Computed values

* Ba2CuO3 [Immm, orthorhombic]: r2SCAN meta-GGA crystallographic density Dx 6.15 g cm⁻³, energy relative to the most stable decomposition products 43 meV per atom, E_coh per atom 4.89 eV per atom